First-principles data

tetragonal ordered Fe3Ga0.5Al0.5 in P4/mmm; r2SCAN; enthalpy of formation: -0.15 eV/atom
rhombohedral Al5GaInP7 in R3m, neutral missing Al atom (site 2 of 5), 42-atom cell, from the pure elements; HSE06 (remark: doubtful: it includes the strain energy of another functional's geometry); E_form: 3.95 eV
Mo5Ir4Ni in P4/mmm, (101) surface, 10.8 Å film; r2SCAN; workfunction: 4.40 eV
trigonal Ag3Au3In2 in P3m1, (11-20) surface, 5.9 Å film; PBEsol; workfunction: 4.43 eV
UPTe in I4/mmm, neutral P vacancy, 30-atom cell; PBEsol; electronic DOS in a window of about ±0.4 eV centered on the Fermi energy: 2.048 states/eV per atom; electron spin polarization in an energy window around E_F: 67.41 %; total magnetic moment per cell: 16.5 Bohr magnetons; largest on-site spin moment: 1.577 Bohr magnetons
tetragonal InY2Zn in P4/mmm; PBEsol; single-crystal elastic constant C13: 55.42 GPa; single-crystal elastic constant C33: 91.43 GPa; single-crystal elastic constant C44: 56.29 GPa; ν (Hill average): 0.270; longitudinal acoustic velocity (polycrystalline average): 4.280 km/s; S-wave velocity of the polycrystalline material: 2.403 km/s
cubic C6Cr23 in Fm-3m; TM (remark: doubtful: it includes the strain energy of another functional's geometry); enthalpy of formation: -0.09 eV/atom; vs experiment: formation enthalpy = -87.2 kcal/mol (298 K)
monoclinic CoCu3Ni in Cm; PBEsol (remark: doubtful: the cell and its end members may not have kept one structure); alloy formation enthalpy from the I4/m parent compounds Co4Ni and Cu4Ni: 102.6 meV/atom
monoclinic Bi2O2Se3Sr2 in C2/m; r2SCAN; a: 13.56 Å; unit cell dimension b: 4.100 Å; lattice constant c: 9.581 Å; ρ: 6.420 g/cm^3; mean nearest-neighbour (NN) spacing: 2.452 Å; conventional unit cell angle β: 123.2 °
ScB2C in Pmma; LDA; electronic DOS in a window of about ±0.4 eV centered on the Fermi energy: 0.266 states/eV per atom
orthorhombic PdPtSi in Pnma, neutral missing Si atom, 24-atom cell, from the pure elements; HSE06 (remark: doubtful: it includes the strain energy of another functional's geometry); E_form: 3.07 eV
monoclinic CGe10Si5 in Pm; LDA; electronic DOS in a window of about ±0.4 eV centered on the Fermi energy: 0.097 states/eV per atom
monoclinic Cu2NiRh in C2/m; SevenNet-l3i5 (machine-learned potential) (remark: without LO-TO splitting); highest phonon wavenumber at q = 0 (without LO–TO splitting): 257 cm⁻¹
orthorhombic AsCdSbSr2 in Cmc21, substitutional Si impurity at the Sb site, 1 in 6; optB88-vdW; computed width of the largest electronic gap close to E_F: 0.206 eV; computed gap between the highest occupied and lowest unoccupied levels: 0.000 eV
triclinic HKSe3 in P-1, (100) surface, 12.6 Å film; BEEF-vdW (remark: doubtful: it includes the strain energy of another functional's geometry); surface formation energy: 0.18 J/m²
delta-AuSn, substitutional Ta impurity at the Sn site, 1 in 16; r2SCAN (remark: doubtful); substitutional energy: 2.32 eV
DyAu2In in Fm-3m; r2SCAN; electronic DOS in a window of about ±0.4 eV centered on the Fermi energy: 1.339 states/eV per atom; electron spin polarization in an energy window around E_F: -72.42 %; largest on-site spin moment: 4.669 Bohr magnetons
orthorhombic S3SeSnW in Imm2; MACE-MPA-0 (machine-learned potential) (remark: without LO-TO splitting); highest phonon wavenumber at q = 0 (without LO–TO splitting): 362 cm⁻¹
Fe4Sn6Y, (001) slab, about 9 Å thick (on the ordered crystal's own axes), with Pb for the outermost Sn; HISS (remark: doubtful); workfunction: 4.15 eV
InNTi2 MAX phase, substitutional As impurity at the In site, 25% As; PBEsol; electronic DOS in a window of about ±0.4 eV centered on the Fermi energy: 0.521 states/eV per atom
FeB-type SiTi, substitutional Mg impurity at the Si site, 25% Mg; optB86b-vdW; electronic DOS in a window of about ±0.4 eV centered on the Fermi energy: 0.699 states/eV per atom
monoclinic Al3Ga4N3P4 in Cm, substitutional S impurity at the N site (next to 4 Al), 1 in 9; r2SCAN (remark: doubtful); substitutional energy: -0.17 eV
monoclinic AlGa3In3Sb7 in Cm, substitutional Sn impurity at the In site (site 2 of 3), 1 in 9; r2SCAN (remark: doubtful: the k-mesh, or the interpolation on it, may be too coarse); average nearest-neighbor distance at the 4-coordinate dopant site: 2.856 Å; change in cell volume per atom: 0.979 %
tetragonal CdClF2Tl in P4mm; rVV10; computed width of the largest electronic gap close to E_F: 2.178 eV; computed gap between the highest occupied and lowest unoccupied levels: 2.178 eV